First-principles data

When ZrNCl monolayer on a Pt (111) electrode is calculated with r2SCAN+rVV10 with HSE06 band edges (remark: this method failed a lab check: a barrier's change between two contacts, against spectra), the n-type barrier height is 0.667 eV and the p-type barrier height is 2.21 eV.

We ran r2SCAN with HSE06 band edges on the interface between Ga and CdSe (0001) (remark: this method failed a lab check: a barrier's change between two contacts on one III–V crystal; this method failed a lab check: a barrier's change between two nitrides or other such compounds on Si or Ge) and found that its n-type barrier height is -0.169 eV and its p-type barrier height is 1.58 eV.

We ran r2SCAN+rVV10 with HSE06 band edges on Pm-3m NbIr3(100) on P63mc InN(10-10) (remark: this method failed a lab check: a barrier's change between two metals on one substrate) and found that its n-type barrier height is -0.719 eV and its p-type barrier height is 1.40 eV.

We ran r2SCAN+rVV10 with HSE06 band edges on P4/mbm Hf3Si2 (100)/Pnma LaAsTe (001) (remark: this method failed a lab check: a barrier's change between two metals on one substrate) and found that its n-type barrier height is -0.196 eV and its p-type barrier height is 0.651 eV.

We ran r2SCAN+rVV10 with HSE06 band edges on Pm-3m ThTe (110)/P63/mmc LiO (11-20) (remark: this method failed a lab check: a barrier's change between two metals on one substrate) and found that its n-type barrier height is 0.621 eV and its p-type barrier height is 3.74 eV.

We ran r2SCAN+rVV10 with HSE06 band edges on Fm-3m GdSb(100) on I41/amd YVO4(110) (remark: this method failed a lab check: a barrier's change between two metals on one substrate; 4f levels left out) and found that its n-type barrier height is 0.405 eV and its p-type barrier height is 4.05 eV.

When In (101) on top of LaAlO3 (11−20) is calculated with r2SCAN+rVV10 with HSE06 band edges, the n-type barrier height is 1.25 eV.

When Fm-3m Al (100)/P42/mnm MgSb2O6 (100) is calculated with r2SCAN+rVV10 with HSE06 band edges (remark: this method failed a lab check: a barrier's change between two metals on one substrate), the n-type barrier height is -0.268 eV and the p-type barrier height is 3.54 eV.